Computed values

compound; space group; method; remark; magnetic moment [Bohr magnetons per atom]
magnesium nickel arsenide (MgNi₅As₄); P4₁; r²SCAN+rVV10; -; 0.00
ScGaSiO5; C2/m; r2SCAN; -; 0.00
manganese vanadium sulfide (Mn₂VS₄); C2/m; r²SCAN+rVV10; the magnetic order is undecided; 1.00
tungsten zinc arsenide (WZn₃As₄); P1; r²SCAN+rVV10; -; 0.00
Cr2 Gd4 Mg1 Mn1 O12; P1̄; r²SCAN+U; the magnetic order is undecided; 0.15
yttrium platinum titanium telluride (YPtTiTe₅); P1̄; r²SCAN+rVV10; the magnetic order is undecided; 0.04
calcium nickel selenide (CaNi₃Se₄); R3̄m; r2SCAN; the magnetic order is undecided; 0.00
Na1 O6 Re1 Si1; P2₁; r2SCAN; -; 0.00
MoPd15Be16; Fm-3m; PBEsol; -; 0.00
zinc manganese sulfide (ZnMn₃S₄); Pmn2₁; r2SCAN; -; 0.00
GeV2Se5; Pm; r²SCAN+rVV10; the magnetic order is undecided; 0.28
LiCuO2; P21/c; r²SCAN+U; -; 0.00